Compound, Symmetry, System, Functional, Remark, Result
PbVO3Cl, Pnma, electrons, r2SCAN+SOC, -, peak thermoelectric power factor per relaxation time at 300 K 8.6 ×10¹⁰ W/(m K² s); peak thermoelectric power factor per relaxation time at 600 K 9.5 ×10¹⁰ W/(m K² s); peak thermoelectric power factor per relaxation time at 900 K 8.7 ×10¹⁰ W/(m K² s)
rhombohedral LiNbO₂, R3m, -, r2SCAN meta-GGA, signs depend on the cell's orientation, r22 Pockels coefficient 1.59 pm/V; r33 Pockels coefficient -1.02 pm/V; r51 Pockels coefficient 0.03 pm/V; r13 Pockels coefficient 0.02 pm/V